Computed values

With r²SCAN, we obtain for β1-Cu3Al (Fm-3m) (remark: not checked against measurements; the lattice has imaginary phonons at 295 K in one or more functionals) an open-sheet share of the Fermi surface area of 85 % and a closed hole pocket share of the Fermi surface area of 15 %.

With r²SCAN, we obtain for LuCd₂ (P6/mmm) (remark: not checked against measurements; the lattice has imaginary phonons at 295 K in one or more functionals) an open-sheet share of the Fermi surface area of 90 % and a closed hole pocket share of the Fermi surface area of 9 %.

Calculations on LiNi₂Sn (Fm3̄m) with r²SCAN (remark: not checked against measurements; the lattice has imaginary phonons at 295 K in one or more functionals) yield an open-sheet share of the Fermi surface area of 81 % and a closed hole pocket share of the Fermi surface area of 20 %.

Calculations on Re3B (Cmcm) with r²SCAN (remark: not checked against measurements; the lattice has imaginary phonons at 295 K in one or more functionals) yield an open-sheet share of the Fermi surface area of 99 % and a contribution of closed electron sheets to the total Fermi surface area of 1 %.

Calculations on L21 Cu₂HfAl with r²SCAN (remark: not checked against measurements) yield an open-sheet share of the Fermi surface area of 100 %.

Calculations on LiAg₂Al (Fm3̄m) with r²SCAN (remark: not checked against measurements) yield an open-sheet share of the Fermi surface area of 87 % and a closed hole pocket share of the Fermi surface area of 13 %.

With r²SCAN, we obtain for D022 Al₃Hf (tetragonal D0_22-ordered, space group I4/mmm (No. 139)) (remark: not checked against measurements) an open-sheet share of the Fermi surface area of 72 % and a closed hole pocket share of the Fermi surface area of 28 %.

Calculations on In (I4/mmm) with r²SCAN (remark: not checked against measurements) yield a closed hole pocket share of the Fermi surface area of 88 % and a contribution of closed electron sheets to the total Fermi surface area of 12 %.